amorphous InGaZnO4 (cooled at 270 K/ps), Zn atom (neighbours O at 1.86, 1.95 and 2.10 Å; H at 1.69 Å; nearest metal Zn at 2.70 Å; 1.69 Å from the defect) at an O vacancy holding one H (charge 0; as H on metal; the missing O was bonded to 1 In and 3 Zn; nearest metals Zn at 1.9 Å, Zn at 2.1 Å, Zn at 2.3 Å, In at 2.5 Å and Ga at 3.7 Å) / LAK on r2SCAN geometries (remark: a learned potential made the glass; the structure isn't a minimum in HSE06; this form is never the stable one in HSE06) / spin-up minus spin-down s-electron count in the atomic PAW sphere: 0.004 electrons / atomic p spin population (PAW sphere): 0.005 electrons / d-orbital spin population in the atom's PAW sphere: 0.002 electrons
Ga2O3 (amorphous), O atom (neighbours Ga at 1.83 Å (which has 5 O), Ga at 1.83 Å (4 O), Ga at 1.93 Å (4 O); 2.93 Å from the defect) at an O vacancy holding one H (charge 0; as H on metal; the missing O was bonded to 3 Ga; nearest metals Ga at 1.6 Å, Ga at 1.8 Å, Ga at 2.3 Å, Ga at 3.3 Å and Ga at 3.7 Å) / HSE06 on r2SCAN geometries (remark: a learned potential made the glass; this form is never the stable one in HSE06) / spin-up minus spin-down s-electron count in the atomic PAW sphere: 0.011 electrons / atomic p spin population (PAW sphere): 0.039 electrons